## tetragonal UNiAs2 (uranium nickel arsenide) [P4/nmm]
r2SCAN results
average Bader volume per U atom: 19.9 Å³
average Bader volume per Ni atom: 11.9 Å³
average Bader volume per As atom: 20.6 Å³

## tetragonal Fe6GaSi (iron gallium silicide) [P4/mmm]
r2SCAN results
average Bader volume per Fe atom: 11.3 Å³
average Bader volume per Ga atom: 12.8 Å³
average Bader volume per Si atom: 13.2 Å³

## ZnIn2Ga2 [P4/mbm]
r2SCAN results
average Bader volume per Zn atom: 18.3 Å³
average Bader volume per In atom: 24.9 Å³
average Bader volume per Ga atom: 19.4 Å³

## tetragonal Ni7GaSb2 (nickel gallium antimonide) [I4/mmm]
r2SCAN results
average Bader volume per Ni atom: 12.3 Å³
average Bader volume per Ga atom: 11.0 Å³
average Bader volume per Sb atom: 19.9 Å³

## trigonal Ca2Pt12Ge7 (calcium platinum germanide) [P-3]
r2SCAN results
average Bader volume per Ca atom: 12.8 Å³
average Bader volume per Pt atom: 19.6 Å³
average Bader volume per Ge atom: 13.0 Å³

## monoclinic ErNi2B2 (erbium nickel boride) [C2/c]
r2SCAN results
average Bader volume per Er atom: 14.5 Å³
average Bader volume per Ni atom: 12.8 Å³
average Bader volume per B atom: 9.4 Å³

## C13H9CuN3O3S2 [P-1]
r²SCAN+rVV10 results
average Bader volume per Cu atom: 11.1 Å³
average Bader volume per C atom: 10.1 Å³
average Bader volume per O atom: 17.7 Å³
average Bader volume per N atom: 13.6 Å³
average Bader volume per H atom: 6.0 Å³
average Bader volume per S atom: 17.1 Å³

## RbAg2VO4 [I-42m]
r2SCAN results
average Bader volume per Rb atom: 22.1 Å³
average Bader volume per Ag atom: 19.8 Å³
average Bader volume per V atom: 7.5 Å³
average Bader volume per O atom: 14.3 Å³

## BaLa5Se8 [I-4]
r²SCAN+rVV10 results
average Bader volume per Ba atom: 24.6 Å³
average Bader volume per La atom: 21.9 Å³
average Bader volume per Se atom: 31.1 Å³

## monoclinic Th2Cr2C3 (thorium chromium carbide) [C2/m]
r2SCAN results
average Bader volume per Th atom: 21.2 Å³
average Bader volume per Cr atom: 11.0 Å³
average Bader volume per C atom: 13.1 Å³

## monoclinic TlTiSnCl6 (thallium titanium tin chloride) [C2/c]
r²SCAN+U+rVV10 results
average Bader volume per Tl atom: 32.9 Å³
average Bader volume per Ti atom: 9.7 Å³
average Bader volume per Sn atom: 24.1 Å³
average Bader volume per Cl atom: 31.5 Å³

## triclinic C14H9Cu2N5S2 [P-1]
r²SCAN+rVV10 results
average Bader volume per Cu atom: 13.7 Å³
average Bader volume per C atom: 10.0 Å³
average Bader volume per N atom: 15.2 Å³
average Bader volume per H atom: 5.5 Å³
average Bader volume per S atom: 23.9 Å³

## MgZn3S4 [P-43m]
r2SCAN results
average Bader volume per Mg atom: 6.2 Å³
average Bader volume per Zn atom: 13.3 Å³
average Bader volume per S atom: 29.1 Å³

## Sn3Ge2Te6 [R-3m]
r²SCAN+rVV10 results
average Bader volume per Sn atom: 24.0 Å³
average Bader volume per Ge atom: 21.4 Å³
average Bader volume per Te atom: 35.8 Å³

## monoclinic Sr2GaSn3 intermetallic [Cm]
r2SCAN results
average Bader volume per Sr atom: 21.4 Å³
average Bader volume per Ga atom: 23.5 Å³
average Bader volume per Sn atom: 38.1 Å³

## cubic TiAu3Al intermetallic [Pm-3m]
r2SCAN results
average Bader volume per Ti atom: 10.2 Å³
average Bader volume per Au atom: 22.7 Å³
average Bader volume per Al atom: 6.7 Å³

## orthorhombic Ti5Pt6Zn intermetallic [Immm]
r2SCAN results
average Bader volume per Ti atom: 9.6 Å³
average Bader volume per Pt atom: 20.4 Å³
average Bader volume per Zn atom: 11.5 Å³

## orthorhombic NaLiSc2F8 (sodium lithium scandium fluoride) [Cmmm]
r2SCAN results
average Bader volume per Na atom: 7.6 Å³
average Bader volume per Li atom: 3.2 Å³
average Bader volume per Sc atom: 8.3 Å³
average Bader volume per F atom: 15.5 Å³

## tetragonal MgIr2O6 (magnesium iridium oxide) [P42/mnm]
r2SCAN results
average Bader volume per Mg atom: 4.4 Å³
average Bader volume per Ir atom: 11.4 Å³
average Bader volume per O atom: 11.3 Å³

## triclinic SrBi2B4O10 [P-1]
r2SCAN results
average Bader volume per Sr atom: 16.6 Å³
average Bader volume per Bi atom: 19.3 Å³
average Bader volume per B atom: 1.5 Å³
average Bader volume per O atom: 14.9 Å³

## monoclinic Rb2AgInBr6 (rubidium silver indium bromide) [P21/c]
r²SCAN+rVV10 results
average Bader volume per Rb atom: 28.7 Å³
average Bader volume per Ag atom: 19.4 Å³
average Bader volume per In atom: 15.4 Å³
average Bader volume per Br atom: 37.1 Å³

## orthorhombic BaMg5Al2 intermetallic [Immm]
r2SCAN results
average Bader volume per Ba atom: 31.4 Å³
average Bader volume per Mg atom: 13.4 Å³
average Bader volume per Al atom: 55.7 Å³

## GdPoAt [Pmmn]
r²SCAN+rVV10 results
average Bader volume per Gd atom: 19.4 Å³
average Bader volume per Po atom: 49.6 Å³
average Bader volume per At atom: 54.4 Å³

## C14H20ClN [P21]
r²SCAN+rVV10 results
average Bader volume per C atom: 9.5 Å³
average Bader volume per H atom: 6.2 Å³
average Bader volume per N atom: 8.5 Å³
average Bader volume per Cl atom: 33.7 Å³